First-principles data

We ran r2SCAN on Ti3Fe2Ni (space group #123) and found that its colour parameter L* is 76, its CIELAB red-green coordinate a* is 2, its color parameter b* is 1 and its C*ab is 2.
We ran r²SCAN+rVV10 on C7H9FO3 (space group #19) and found that its hole effective mass along the a axis is 12 mₑ.
When ZrPd5Si (space group P4/mmm) is calculated with r2SCAN, the 11 component of the elastic stiffness tensor in Voigt notation is 250 GPa, the 12 component of the elastic stiffness tensor in Voigt notation is 161 GPa, the 13 component of the elastic stiffness tensor in Voigt notation is 137 GPa, the 33 component of the elastic stiffness tensor in Voigt notation is 280 GPa, the 44 component of the elastic stiffness tensor in Voigt notation is 67.5 GPa and the 66 component of the elastic stiffness tensor in Voigt notation is 88.9 GPa.
We ran r²SCAN+rVV10 shifted to the HSE06 gap on LiInCl4 (space group #12) and found that its E_onset (direct absorption, α = 1/μm) is 4.75 eV, its computed E_onset − Eg is 0.19 eV, its E_onset (direct absorption, α = 10/μm) is 5.55 eV, its α_direct at λ = 589 nm is 0.00 per μm and its limiting efficiency of a 0.5-micrometre-thick solar cell based on the direct absorption spectrum is 0.0 %.
We ran r2SCAN on Ti5Fe6Al (space group #71) and found that its absorption cross section per unit volume of a small sphere in water from 400 to 700 nm is 6.5 μm²/μm³ and its absorption cross section per unit volume of a small sphere in water from 700 to 1350 nm is 1.9 μm²/μm³.
We ran r2SCAN on Ca2Cu2As3 (space group #63) and found that its worst-axis ρ0λ is 72.2 ×10⁻¹⁶ Ω m².
We ran r2SCAN on Cr3MnNi12 (space group #123) and found that its worst-axis ρ0λ is 15.4 ×10⁻¹⁶ Ω m² and its spin polarization of the current is 19 %.
When TmPd2Si2 (space group #139) is calculated with r2SCAN, the mean Bader charge on thulium atoms is 1.72 e, the mean Bader charge on palladium atoms is -0.85 e and the mean Bader charge on silicon atoms is -0.01 e.
We ran r2SCAN on BaRh3In2 (space group #191) and found that its indium electric field gradient (Vzz) is -17.3 ×10²¹ V/m², its electric field gradient asymmetry η at the indium nucleus is 0.00, its In NQCC (absolute value) is 322 MHz and its max. NQR freq. (In) is 53.7 MHz.
We ran r2SCAN on GaMoO4F (space group #129) and found that its compression modulus is 108 GPa.
We ran r²SCAN shifted to the HSE06 gap on Gd6TeO12 (space group #148) and found that its long-wavelength index of refraction is 1.97, its ε_inf is 3.89, its index of refraction at 589 nm is 2.00, its optical anisotropy Δn in the long-wavelength limit is 0.020, its 589 nm birefringence is 0.020 and its Vd is 43.
We ran r²SCAN+rVV10 on Cs3NdHo2Se6 (space group #12) and found that its minimum holmium–selenium bond distance d_min is 2.87 angstrom, its minimum neodymium–selenium bond distance d_min is 2.96 angstrom and its minimum cesium–selenium bond distance d_min is 3.52 angstrom.
We ran r²SCAN shifted to the HSE06 gap on NaGeNbO5 (space group C2/c) and found that its index of refraction for 589 nm light polarized perpendicular to the bc-plane is 1.95, its n (E ∥ b, λ = 589 nm) is 1.95 and its n (E ∥ c, λ = 589 nm) is 2.09.
When Bi2SbTe3 (space group #164) is calculated with r²SCAN+rVV10, the mean Bader charge on bismuth atoms is 0.75 e, the mean Bader charge on antimony atoms is 0.04 e and the mean Bader charge on tellurium atoms is -0.51 e.
We ran r2SCAN on YMgScS4 (space group #74) and found that its yttrium electric field gradient (Vzz) is 1.36 ×10²¹ V/m², its electric field gradient asymmetry η at the yttrium nucleus is 0.25, its magnesium electric field gradient (Vzz) is 0.11 ×10²¹ V/m², its electric field gradient asymmetry η at the magnesium nucleus is 0.30, its Mg NQCC (absolute value) is 0.527 MHz and its max. NQR freq. (Mg) is 0.155 MHz.
We ran r2SCAN on Sr2Pd3Ge5 (space group #72) and found that its ε1 at 633 nm is -7.0 and its imaginary part of the dielectric function at 633 nm is 13.
When Ta3Pt2N (space group #213) is calculated with r2SCAN, the imaginary dielectric function ε2 (interband only) at 3 eV is 16 and the imaginary dielectric function ε2 (interband only) at 5 eV is 11.
When ZrTaMo (space group #74) is calculated with r2SCAN, the zirconium electric field gradient (Vzz) is -0.84 ×10²¹ V/m², the electric field gradient asymmetry η at the zirconium nucleus is 0.02, the Zr NQCC (absolute value) is 3.57 MHz, the max. NQR freq. (Zr) is 1.07 MHz, the tantalum electric field gradient (Vzz) is -6.13 ×10²¹ V/m² and the electric field gradient asymmetry η at the tantalum nucleus is 0.77.
When HfVMn (space group #74) is calculated with r2SCAN, the DOS at the Fermi level (SOC included) is 0.41 per eV per atom and the binding energy per atom relative to free atoms (SOC included) is 4.82 eV per atom.
When Sc4CoPt2Zn (space group #166) is calculated with r2SCAN, the 11 component of the elastic stiffness tensor in Voigt notation is 197 GPa, the 12 component of the elastic stiffness tensor in Voigt notation is 90.1 GPa, the 13 component of the elastic stiffness tensor in Voigt notation is 81.1 GPa, the 33 component of the elastic stiffness tensor in Voigt notation is 200 GPa, the 44 component of the elastic stiffness tensor in Voigt notation is 48.9 GPa and the 14 component of the elastic stiffness tensor in Voigt notation is -9.5 GPa.
When CoNiPdPt (space group I-4m2) is calculated with r2SCAN, the mean Bader charge on cobalt atoms is 0.59 e, the mean Bader charge on nickel atoms is 0.29 e, the mean Bader charge on palladium atoms is -0.24 e and the mean Bader charge on platinum atoms is -0.65 e.
We ran r²SCAN+rVV10 on Cs3Ca2USe6 (space group #12) and found that its computed band gap is 1.4 eV.
We ran r2SCAN on Cu2AlBSe4 (space group #82) and found that its 16 component of the elastic stiffness tensor in Voigt notation is -0.6 GPa.
When FeIrCl6 (space group #163) is calculated with r²SCAN+U+rVV10, the electron density-of-states effective mass is 20 mₑ, the 300 K effective density of conduction-band states NC is 2.2e+21 per cm³, the gap to the next-higher conduction band in the same spin channel is 0.01 eV, the mh is 4.6 mₑ, the density-of-states mass md* for holes is 12 mₑ and the effective valence band density of states (300 K) is 1e+21 per cm³.